BaAl4 (space group I4/mmm), biaxial ε∥ = +1.5%, (001) plane; PET-MAD-S 1.6 (machine-learned potential) (remark: without LO-TO splitting); highest zone-center phonon frequency: 313 cm⁻¹
TaV3Si3Ge (space group Pm); PET-MAD-S 1.6 (machine-learned potential) (remark: doubtful: it relaxed to a cell whose proportions differ from the given one's by over 8%); bulk modulus: 164 GPa
8H-ZnS (space group P63mc), -3% biaxial strain in the (0001) plane; GGA-PBEsol; calculated band gap: 2.10 eV [experiment: unstrained ZnS (8H, P63mc): band gap = 3.83 eV]
CdZn3O4 (space group Cm), biaxial ε∥ = +1%, (100) plane; MACE-MPA-0 (machine-learned potential); energy relative to the unstrained cell: 1.372 meV/atom; mean in-plane stress, positive in tension: 1.620 GPa
SrC2N2S2 (space group C2/c); SevenNet-l3i5 (machine-learned potential); formation energy: -0.52 eV per atom
cubic BiAlO3; PBEsol+D3(BJ); volume: 10.4 Å³ per atom
GeHfO2S (space group P4/mmm); GGA-PBE; mean electron effective mass: 0.16 electron masses
SnGeO2S2 (space group Cmmm); LDA (remark: doubtful); density of states within about 0.2 eV of the Fermi level: 0.211 states/eV per atom